Relaxed structures from a DFT study of interstitial Na at the threading mixed (a+c) dislocation in AlN (P63mc)

They can include metastable forms and reference structures, such as a clean host or a free molecule. Learned potentials proposed many of the starting structures, and made any amorphous part.

The defect in the dipole's cell (Al336N336Na, charge +2, net moment 1 μB), relaxed in r2SCAN:
673
Lattice="18.421 -18.8895 1.8583 18.7425 18.8895 -2.6399 0 0 9.9566" pbc="T T T"
N 13.564 11.775 -1.675
N 22.891 11.66 -1.544
Al 27.47 7.254 -1.421
N 16.714 11.735 -1.437
N 19.833 11.697 -1.41
Al 25.928 9.867 -1.277
N 21.562 14.378 -1.266
N 18.478 14.417 -1.209
N 15.335 14.478 -1.232
Al 26.053 4.59 -1.052
Al 24.424 7.217 -1.086
Al 13.502 9.915 -1.129
Al 15.11 7.19 -0.988
Al 22.871 9.876 -1
Al 24.459 12.528 -1.02
Al 18.258 7.206 -0.878
Al 21.361 7.202 -0.91
Al 16.66 9.901 -0.919
Al 19.788 9.889 -0.881
Al 15.153 12.611 -0.857
N 17.306 17.148 -0.906
N 20.391 17.099 -0.948
Al 16.83 4.509 -0.796
Al 19.951 4.516 -0.77
Al 23.025 4.524 -0.847
Al 18.311 12.588 -0.762
Al 21.411 12.569 -0.81
Al 24.839 1.859 -0.684
Al 27.89 2.038 -0.744
Al 34.518 1 -0.585
Al 31.45 1.226 -0.556
Al 18.673 1.818 -0.583
Al 21.759 1.822 -0.61
Al 29.576 -0.475 -0.514
Al 16.991 15.329 -0.527
Al 20.09 15.286 -0.549
Al 26.609 -0.788 -0.417
N 31.845 4.668 -0.332
Al 18.919 18.012 -0.234
Al 9.441 0.452 -0.067
Al 33.404 3.716 -0.081
N 7.092 4.41 -0.008
Al 6.556 0.78 0.064
Al 3.503 0.871 0.081
N 30.392 -4.3 0.166
Al 13.172 -3.681 0.226
Al 28.601 -3.494 0.176
N 28.943 4.677 0.309
N 8.829 7.088 0.306
Al 5.429 3.537 0.398
N 10.373 4.264 0.484
N 27.418 7.269 0.457
N 10.395 9.89 0.462
Al 30.366 -6.202 0.592
N 8.714 -4.661 0.627
Al 8.619 3.428 0.608
N 25.885 9.893 0.607
Al 11.76 -6.365 0.698
Al 30.512 3.95 0.714
Al 7.187 6.198 0.706
N 11.961 7.106 0.663
N 7.167 -7.269 0.785
N 26.037 4.57 0.828
N 24.402 7.218 0.799
N 13.528 9.912 0.791
Al 28.994 6.439 0.871
N 15.126 7.182 0.925
N 22.843 9.893 0.892
N 24.405 12.567 0.867
Al 10.248 -9.009 0.965
Al 10.268 -3.863 0.989
N 32.636 -1.614 1.024
N 13.675 4.407 0.968
N 23.034 4.513 1.044
Al 10.356 6.111 1.05
N 18.266 7.204 1.026
N 21.358 7.202 0.985
Al 27.459 9.027 1.03
N 16.665 9.914 0.988
N 19.776 9.902 1.018
N 15.163 12.644 1.048
N 27.945 1.97 1.129
N 16.851 4.491 1.112
N 19.968 4.505 1.129
N 18.29 12.614 1.14
N 21.371 12.599 1.086
Al 8.74 -6.407 1.195
N 5.82 -4.572 1.168
Al 32.249 -3.437 1.195
N 24.863 1.838 1.216
Al 11.929 8.949 1.212
N 34.515 1.023 1.315
N 31.473 1.32 1.319
N 12.498 1.61 1.329
N 15.602 1.761 1.312
N 18.696 1.801 1.319
N 21.783 1.805 1.291
Al 25.967 6.361 1.299
N 20.032 15.322 1.347
N 29.545 -0.515 1.351
Al 27.594 3.761 1.386
Al 13.553 6.247 1.427
Al 24.401 8.993 1.367
Al 13.537 11.71 1.415
N 16.94 15.352 1.368
N 7.792 -1.965 1.5
N 20.502 -0.904 1.522
N 23.57 -0.888 1.501
N 26.598 -0.792 1.463
Al 12.156 3.434 1.543
Al 22.918 6.31 1.541
Al 15.082 8.997 1.482
Al 22.912 11.654 1.546
N 4.726 -1.833 1.616
N 11.315 -1.332 1.629
N 14.345 -0.995 1.629
N 17.426 -0.918 1.561
Al 24.596 3.645 1.635
Al 16.713 6.305 1.605
Al 19.835 6.308 1.638
Al 18.226 9.001 1.597
Al 21.331 8.987 1.559
Al 16.711 11.7 1.639
N 22.318 -14.39 1.72
N 19.201 -14.338 1.739
Al 7.384 -3.746 1.728
N 19.218 -3.613 1.743
N 22.292 -3.612 1.714
N 25.342 -3.57 1.74
Al 34.276 -0.801 1.679
Al 15.316 3.578 1.719
Al 21.538 3.614 1.749
Al 19.84 11.676 1.669
N 18.862 18.05 1.664
Al 31.292 -0.532 1.834
N 9.411 0.484 1.794
Al 18.444 3.611 1.775
N 33.377 3.78 1.786
Al 15.324 14.428 1.762
Al 21.561 14.354 1.816
N 16.142 -14.272 1.894
N 20.924 -11.688 1.874
N 24.07 -11.744 1.933
N 22.538 -9.024 1.929
N 20.924 -6.317 1.867
N 24.047 -6.32 1.905
N 16.16 -3.634 1.854
Al 23.357 0.93 1.929
Al 26.457 1.036 1.876
Al 29.618 1.463 1.937
Al 18.485 14.378 1.854
Al 18.856 -17.973 1.98
N 17.825 -11.647 1.97
N 19.419 -8.994 1.952
N 17.831 -6.31 1.952
Al 4.401 -3.641 1.991
N 6.561 0.82 1.953
Al 14.123 0.832 2.007
N 3.514 0.897 1.978
Al 17.189 0.897 1.987
Al 20.27 0.909 1.968
N 16.331 -8.983 2.121
N 25.677 -9.048 2.052
N 27.183 -6.321 2.06
N 13.144 -3.759 2.092
N 28.42 -3.428 2.075
Al 28.199 -1.516 2.115
Al 33.061 1.997 2.074
Al 20.381 17.072 2.126
Al 20.732 -15.293 2.228
N 14.755 -11.613 2.234
N 14.769 -6.342 2.174
Al 18.996 -1.801 2.2
Al 22.065 -1.795 2.169
Al 25.135 -1.745 2.17
Al 11.171 0.521 2.178
Al 17.309 17.116 2.159
Al 17.663 -15.248 2.314
Al 15.936 -1.825 2.276
Al 9.486 -1.489 2.336
Al 6.348 -1.015 2.287
N 5.449 3.573 2.305
Al 22.465 -12.62 2.43
N 13.258 -8.972 2.435
Al 17.72 -4.507 2.444
Al 20.774 -4.508 2.366
Al 23.841 -4.498 2.387
Al 26.853 -4.503 2.38
Al 12.895 -1.969 2.39
Al 3.252 -0.921 2.354
Al 19.367 -12.577 2.455
Al 20.971 -9.904 2.509
Al 19.389 -7.201 2.516
Al 22.483 -7.219 2.485
N 30.433 -6.264 2.481
N 8.636 3.439 2.5
N 30.396 3.705 2.473
Al 16.311 -12.53 2.639
N 11.714 -11.591 2.65
Al 17.891 -9.877 2.613
Al 24.086 -9.945 2.555
Al 25.607 -7.235 2.598
N 11.708 -6.34 2.576
Al 14.708 -4.551 2.644
N 7.214 6.219 2.615
Al 16.333 -7.203 2.682
Al 8.195 1.593 2.657
Al 5.116 1.744 2.669
Al 2.039 1.805 2.681
N 28.947 6.382 2.747
Al 27.229 -9.971 2.753
N 10.197 -8.99 2.845
N 10.138 -3.655 2.761
Al 31.956 4.611 2.786
Al 14.83 -9.85 2.867
Al 28.767 -7.173 2.879
N 27.415 8.994 2.912
Al 13.284 -12.47 3.018
Al 13.288 -7.203 2.999
N 10.412 6.121 2.972
N 8.682 -6.356 3.074
Al 11.697 -4.549 3.093
Al 30.584 -4.53 3.126
N 32.18 -3.508 3.103
Al 7.097 4.371 3.056
N 11.962 8.959 3.128
N 25.921 6.32 3.185
Al 11.78 -9.841 3.252
N 27.513 3.679 3.251
N 13.579 6.242 3.337
N 24.366 8.972 3.255
N 13.504 11.83 3.323
Al 10.257 -7.239 3.44
N 12.138 3.448 3.435
Al 29.059 4.65 3.411
N 22.883 6.283 3.435
Al 8.796 7.073 3.369
N 15.084 9.027 3.392
N 22.895 11.657 3.434
N 24.544 3.599 3.526
N 16.705 6.302 3.51
N 19.811 6.294 3.537
N 18.217 9.01 3.5
N 21.312 8.981 3.454
Al 10.348 9.878 3.53
N 16.707 11.741 3.546
N 7.28 -3.659 3.592
N 34.231 -0.778 3.571
N 15.296 3.561 3.625
N 21.497 3.582 3.647
Al 10.414 4.289 3.568
Al 27.469 7.257 3.556
N 19.839 11.688 3.568
Al 8.835 -4.619 3.745
N 31.279 -0.584 3.713
N 18.412 3.588 3.678
Al 11.941 7.115 3.723
Al 25.928 9.868 3.701
N 21.584 14.373 3.71
N 15.432 14.507 3.69
N 23.326 0.89 3.833
N 26.437 0.982 3.785
N 29.568 1.357 3.823
N 18.549 14.396 3.756
N 18.86 -17.951 3.878
Al 7.215 -7.248 3.884
N 4.328 -3.594 3.881
N 14.097 0.799 3.903
N 17.157 0.865 3.886
N 20.235 0.876 3.869
Al 26.051 4.594 3.924
Al 24.422 7.218 3.892
Al 13.48 9.94 3.851
N 28.194 -1.568 3.995
N 33.031 2.041 3.954
Al 13.65 4.448 4.029
Al 15.104 7.198 3.99
Al 22.871 9.875 3.979
Al 24.461 12.528 3.958
N 20.404 17.097 4.03
N 20.743 -15.269 4.13
Al 28.385 -3.449 4.079
N 18.962 -1.835 4.099
N 22.042 -1.827 4.071
N 25.132 -1.784 4.077
Al 32.657 -1.67 4.061
N 11.151 0.553 4.052
Al 23.024 4.525 4.132
Al 18.255 7.208 4.101
Al 21.361 7.201 4.069
Al 16.654 9.907 4.059
Al 19.788 9.885 4.098
Al 15.143 12.645 4.101
N 17.328 17.153 4.074
N 17.661 -15.227 4.207
N 15.897 -1.864 4.172
N 9.428 -1.383 4.238
N 6.285 -0.96 4.188
Al 27.908 2.053 4.222
Al 16.828 4.512 4.183
Al 19.95 4.517 4.208
Al 18.32 12.578 4.213
Al 21.415 12.567 4.166
N 22.477 -12.596 4.332
Al 5.839 -4.594 4.267
N 17.68 -4.536 4.337
N 20.753 -4.53 4.266
N 23.848 -4.515 4.296
N 26.885 -4.478 4.304
N 12.875 -2.023 4.268
N 3.19 -0.876 4.253
Al 24.837 1.867 4.302
N 19.363 -12.561 4.351
N 20.966 -9.897 4.409
N 19.366 -7.211 4.412
N 22.478 -7.223 4.388
Al 34.509 0.992 4.373
Al 31.42 1.228 4.362
Al 12.499 1.675 4.399
Al 15.584 1.791 4.387
Al 18.672 1.819 4.396
Al 21.758 1.824 4.37
Al 17.131 15.321 4.437
Al 20.129 15.282 4.431
N 16.29 -12.513 4.525
N 17.868 -9.873 4.505
N 24.102 -9.931 4.462
N 25.627 -7.219 4.507
N 14.647 -4.588 4.527
Al 29.531 -0.429 4.482
N 8.142 1.659 4.547
Al 17.389 -17.034 4.605
N 16.291 -7.218 4.571
Al 7.742 -2.041 4.6
Al 17.409 -0.893 4.64
Al 20.481 -0.885 4.601
Al 23.552 -0.867 4.583
Al 26.601 -0.766 4.575
N 1.987 1.845 4.579
N 5.07 1.792 4.567
N 31.89 4.705 4.646
N 27.254 -9.976 4.669
N 29.807 -4.461 4.739
Al 4.704 -1.865 4.694
Al 11.29 -1.21 4.726
Al 14.332 -0.952 4.706
Al 18.943 18.018 4.747
Al 19.245 -14.368 4.821
Al 22.344 -14.416 4.795
N 14.79 -9.861 4.752
N 28.762 -7.196 4.787
Al 19.205 -3.595 4.825
Al 22.274 -3.593 4.801
Al 25.363 -3.555 4.848
N 13.237 -12.503 4.894
N 13.231 -7.233 4.882
Al 20.913 -6.305 4.944
Al 16.16 -3.607 4.941
Al 9.441 0.452 4.911
Al 33.414 3.712 4.893
Al 16.21 -14.304 4.985
Al 24.067 -11.753 5.003
Al 20.94 -11.699 4.953
Al 19.431 -8.989 5.035
Al 22.531 -9.021 5.005
Al 17.836 -6.295 5.035
Al 24.018 -6.308 4.972
N 11.612 -4.63 4.96
Al 6.555 0.78 5.042
N 7.094 4.414 4.972
Al 17.864 -11.656 5.057
N 11.733 -9.87 5.132
Al 25.66 -9.039 5.121
Al 27.149 -6.228 5.128
Al 3.503 0.871 5.058
Al 16.361 -8.975 5.21
Al 13.172 -3.68 5.204
Al 14.816 -11.624 5.326
N 10.198 -7.273 5.319
Al 14.791 -6.318 5.268
N 28.944 4.7 5.273
N 8.832 7.099 5.288
Al 5.431 3.539 5.377
N 27.416 7.276 5.436
N 10.405 9.919 5.45
Al 13.305 -8.976 5.53
Al 30.227 -6.14 5.527
N 10.373 4.268 5.463
N 8.717 -4.661 5.604
Al 8.62 3.431 5.587
Al 30.534 4.018 5.632
N 11.962 7.116 5.641
N 25.884 9.895 5.585
Al 11.779 -11.609 5.747
Al 11.76 -6.365 5.676
Al 7.191 6.204 5.685
N 7.168 -7.268 5.763
Na 30.44 -2.728 5.812
N 26.037 4.573 5.804
Al 28.995 6.454 5.845
N 24.401 7.219 5.778
N 13.519 9.945 5.764
N 24.404 12.569 5.845
Al 10.248 -9.009 5.942
N 13.675 4.41 5.946
N 15.123 7.191 5.901
N 22.842 9.894 5.87
Al 10.27 -3.862 5.966
N 32.683 -1.526 6.003
N 23.04 4.509 6.024
Al 10.359 6.117 6.028
N 18.265 7.205 6.004
N 21.358 7.201 5.964
Al 27.458 9.032 6.009
N 16.663 9.919 5.965
N 19.775 9.904 5.997
N 15.169 12.675 6.01
N 5.828 -4.573 6.145
N 28.007 1.984 6.112
N 16.851 4.494 6.09
N 19.971 4.504 6.108
N 18.288 12.621 6.116
N 21.369 12.601 6.063
Al 8.74 -6.406 6.173
N 24.895 1.826 6.203
Al 11.934 8.961 6.188
N 29.616 -0.684 6.311
N 34.53 1.06 6.281
N 31.46 1.381 6.263
N 12.499 1.611 6.307
N 15.604 1.762 6.29
N 18.701 1.8 6.298
N 21.796 1.802 6.271
Al 25.966 6.363 6.278
Al 24.4 8.994 6.346
N 20.027 15.322 6.329
N 16.927 15.354 6.332
Al 27.597 3.773 6.352
Al 13.553 6.251 6.405
Al 13.532 11.763 6.366
N 17.335 -16.997 6.5
Al 32.919 -3.219 6.536
N 7.795 -1.965 6.478
N 17.432 -0.918 6.54
N 20.516 -0.906 6.501
N 23.602 -0.897 6.481
N 26.679 -0.833 6.472
Al 12.158 3.436 6.522
Al 22.919 6.308 6.52
Al 15.077 9.009 6.457
Al 21.33 8.987 6.537
Al 22.911 11.655 6.524
N 4.732 -1.833 6.593
N 11.317 -1.332 6.608
N 14.348 -0.995 6.607
Al 24.604 3.638 6.615
Al 16.711 6.308 6.583
Al 19.835 6.307 6.616
Al 18.224 9.002 6.575
Al 16.709 11.702 6.609
Al 19.838 11.679 6.648
N 18.865 18.052 6.642
N 22.32 -14.388 6.699
N 19.204 -14.339 6.717
Al 7.389 -3.746 6.706
N 19.233 -3.612 6.723
N 22.335 -3.611 6.702
Al 34.339 -0.732 6.668
Al 15.317 3.579 6.697
Al 21.542 3.611 6.727
N 20.932 -6.315 6.844
N 16.166 -3.634 6.833
N 25.506 -3.59 6.772
Al 31.306 -0.401 6.835
N 9.412 0.485 6.773
Al 18.446 3.611 6.753
N 33.375 3.787 6.765
Al 21.559 14.354 6.799
N 16.149 -14.273 6.871
N 20.926 -11.686 6.853
N 24.075 -11.736 6.912
N 17.829 -11.645 6.949
N 19.423 -8.992 6.931
N 22.543 -9.018 6.909
N 17.835 -6.308 6.93
N 24.059 -6.318 6.878
N 6.562 0.821 6.931
Al 20.278 0.908 6.946
Al 23.378 0.923 6.906
Al 26.518 1.021 6.85
Al 15.362 14.385 6.856
Al 18.483 14.378 6.852
Al 18.853 -17.976 6.954
N 25.693 -9.026 7.031
Al 4.414 -3.642 6.969
Al 14.124 0.833 6.986
N 3.518 0.898 6.956
Al 17.192 0.897 6.965
Al 29.719 1.802 7.031
Al 33.072 2.011 7.05
N 16.336 -8.978 7.099
N 27.227 -6.237 7.06
N 13.146 -3.758 7.07
Al 20.382 17.074 7.11
Al 20.733 -15.293 7.206
N 14.767 -11.6 7.21
N 14.772 -6.34 7.152
Al 19.006 -1.801 7.178
Al 22.087 -1.794 7.15
Al 25.182 -1.755 7.152
Al 28.283 -1.605 7.152
Al 11.172 0.522 7.156
Al 17.314 17.126 7.155
Al 17.666 -15.251 7.289
Al 20.799 -4.506 7.344
Al 15.94 -1.824 7.254
Al 9.488 -1.489 7.314
Al 6.352 -1.015 7.265
Al 3.261 -0.921 7.333
N 5.451 3.574 7.283
Al 19.37 -12.577 7.433
Al 22.469 -12.616 7.408
N 13.262 -8.968 7.414
Al 17.729 -4.505 7.422
Al 23.921 -4.498 7.357
N 28.837 -3.501 7.389
Al 12.896 -1.968 7.368
N 30.372 3.676 7.398
Al 20.975 -9.901 7.487
Al 24.096 -9.932 7.531
Al 19.395 -7.198 7.494
Al 22.495 -7.211 7.463
N 30.424 -6.104 7.481
N 8.637 3.44 7.479
Al 16.316 -12.529 7.616
N 11.721 -11.585 7.628
Al 17.894 -9.875 7.591
Al 25.635 -7.198 7.556
N 11.708 -6.338 7.555
Al 14.711 -4.55 7.622
Al 27.119 -4.437 7.581
Al 8.196 1.594 7.635
Al 5.119 1.745 7.647
N 7.218 6.223 7.594
Al 27.238 -9.954 7.734
Al 16.337 -7.199 7.66
N 10.138 -3.654 7.739
Al 2.045 1.807 7.659
N 28.949 6.37 7.725
Al 14.836 -9.843 7.846
N 10.197 -8.987 7.823
Al 28.803 -7.128 7.849
Al 31.947 4.592 7.767
N 10.415 6.122 7.95
N 27.417 8.991 7.891
Al 13.3 -12.448 7.997
Al 13.29 -7.2 7.977
Al 7.098 4.373 8.034
N 8.681 -6.354 8.052
Al 11.698 -4.548 8.071
N 11.974 8.954 8.105
Al 11.783 -9.835 8.229
Al 30.513 -4.349 8.244
N 32.272 -3.427 8.193
N 27.516 3.669 8.225
N 25.923 6.317 8.163
N 24.366 8.972 8.233
N 13.582 6.24 8.315
Al 8.801 7.076 8.347
Al 10.257 -7.237 8.418
N 12.138 3.448 8.413
Al 29.053 4.648 8.41
N 22.884 6.283 8.413
N 15.098 9.012 8.367
N 21.311 8.983 8.432
N 24.547 3.594 8.504
Al 10.413 4.288 8.545
N 16.709 6.297 8.487
N 19.813 6.293 8.515
N 18.222 9.007 8.478
Al 10.372 9.883 8.506
N 7.279 -3.659 8.571
N 34.247 -0.755 8.554
N 15.297 3.56 8.603
N 21.499 3.58 8.625
Al 8.834 -4.618 8.724
N 31.312 -0.529 8.687
N 18.414 3.587 8.656
Al 11.943 7.111 8.702
N 20.236 0.874 8.847
N 23.327 0.884 8.807
N 26.446 0.959 8.751
N 29.586 1.377 8.848
N 18.866 -17.947 8.856
Al 7.214 -7.246 8.862
N 4.325 -3.594 8.86
N 14.097 0.798 8.881
N 17.157 0.864 8.864
N 33.037 2.048 8.933
N 22.047 -1.83 9.049
N 25.138 -1.794 9.047
N 11.151 0.553 9.03
Al 13.651 4.446 9.007
N 20.744 -15.268 9.108
N 15.898 -1.865 9.149
N 18.964 -1.836 9.076
N 28.246 -1.704 9.077
Al 32.666 -1.615 9.096
N 17.663 -15.218 9.185
Al 5.837 -4.593 9.246
N 20.763 -4.532 9.241
N 12.876 -2.024 9.246
N 9.428 -1.384 9.217
N 6.285 -0.96 9.167
N 3.19 -0.875 9.232
N 19.363 -12.559 9.329
N 22.478 -12.595 9.31
N 17.683 -4.537 9.314
N 23.883 -4.526 9.255
N 20.967 -9.896 9.386
N 24.105 -9.93 9.438
N 19.368 -7.21 9.39
N 22.485 -7.221 9.368
Al 12.499 1.675 9.378
Al 15.585 1.79 9.365
N 16.288 -12.512 9.503
N 17.867 -9.873 9.483
N 16.29 -7.22 9.549
N 25.641 -7.22 9.468
N 14.647 -4.589 9.505
N 27.07 -4.463 9.5
N 8.142 1.659 9.525
N 5.071 1.791 9.545
Al 17.403 -17.019 9.587
N 27.267 -9.961 9.649
Al 7.742 -2.041 9.579
Al 17.41 -0.894 9.618
Al 20.483 -0.887 9.579
Al 23.555 -0.87 9.56
N 1.988 1.845 9.557
N 14.787 -9.868 9.732
Al 4.703 -1.865 9.673
Al 11.29 -1.211 9.704
Al 14.333 -0.953 9.684
Al 19.247 -14.364 9.8
Al 22.345 -14.415 9.773
N 28.838 -7.149 9.763
Al 19.21 -3.596 9.801
Al 22.289 -3.599 9.767
Al 25.382 -3.556 9.813
N 13.226 -12.521 9.876
Al 20.94 -11.698 9.931
N 13.23 -7.234 9.861
Al 20.916 -6.306 9.922
N 11.611 -4.63 9.939
Al 16.161 -3.608 9.918
Al 16.21 -14.301 9.965
Al 24.067 -11.753 9.98
Al 17.862 -11.655 10.035
Al 19.431 -8.989 10.012
Al 22.532 -9.021 9.982
Al 17.836 -6.296 10.013
Al 24.029 -6.311 9.951
N 11.732 -9.874 10.11
Al 25.659 -9.043 10.097
Al 27.17 -6.303 10.123
Al 16.359 -8.978 10.189
Al 14.791 -6.319 10.247
Al 14.81 -11.632 10.307
N 10.198 -7.274 10.297
Al 13.303 -8.978 10.509
Al 11.776 -11.611 10.729
N 17.339 -16.992 11.482
